Compound, Symmetry, Theory, Result
B3 Co10 Sn1, Fm-3m, r2SCAN, plasma frequency 2.30 eV; root mean square (RMS) electron velocity on the Fermi surface 1.44 ×10⁵ m/s; electrical resistivity times electron MFP 20.2 ×10⁻¹⁶ Ω m²; spin polarisation of the current 66 %
Cl6 Cr1 Li1 Na2, R3, r2SCAN+U, electron effective mass mn* (density of states) 6.2 m₀; effective DOS Nc (T = 300 K) 3.8e+20 per cm³; splitting between the lowest CB and the next like-spin CB 0.02 eV; absolute energy difference between the majority- and minority-spin conduction band edges 1.39 eV; mh* 6.6 m₀; valence band DOS mass 7.0 m₀